According to PBEsol, MgNiO2 in Pmmm has a hole conductivity effective mass (directional harmonic mean) of 1.034 m₀, a G_Hill of 108.7 GPa, an isotropic Young's modulus in the Voigt–Reuss–Hill (VRH) scheme of 273.7 GPa, a largest local magnetic moment (spin contribution) of 1.288 μB, a Poisson's ratio (Voigt–Reuss–Hill average) of 0.259 and an aggregate compressional wave velocity VP of 7.921 km/s.
At the PET-OMAD-S (machine-learned potential) level, Ca2GeAl in Cmcm shows a volume of 23 Å³/atom.
According to PET-OMat-S (machine-learned potential), CaCdSi in P6_3/mmc has an E_form of -0.3 eV atom⁻¹.
According to r2SCAN+rVV10, NiPt2Fe in P4/mmm has an electronic density of states near the Fermi level (within about 0.4 eV) of 0.630 states/eV per atom, a spin polarisation of the electronic states near the Fermi level of -57.28 % and a largest local magnetic moment (spin contribution) of 3.486 μB.
According to PBEsol, CaCd3Ru2Zn6 in R3m has an aggregate compressional wave velocity VP of 4.377 km/s, a transverse sound velocity vt of the polycrystalline aggregate of 2.222 km/s and a Debye temperature (elastic) of 292.6 K.
At the PBEsol level, SrSnO3 in R-3c shows an E_form of -2.3 eV atom⁻¹.
At the HSE06+D3(BJ) level, Po3Se2S4 in P1 shows a theoretical electronic band gap of 1.3 eV.
According to optB88-vdW, CuSn2GaO4 in C2/m (under uniaxial strain of +3% in the [001] direction) has a strain energy Es of 5.714 meV/atom and a uniaxial stress (+ tensile, − compressive) of 4.046 GPa.
At the HSE06 level, CdZnSeTe in Pmm2 (biaxially strained by +3% in the (001) plane, cell otherwise fixed) shows a theoretical electronic band gap of 1.3 eV.
According to PET-MAD-S 1.6 (machine-learned potential), TlAsF6 in R-3 has an E_form of -2.4 eV atom⁻¹.
At the MS-B86bl level, W in Pm-3n shows an electronic density of states near the Fermi level (within about 0.4 eV) of 0.422 states/eV per atom.
At the r²SCAN level, Mg2CdZnTe4 in I-4 shows an E_form of -0.8 eV atom⁻¹.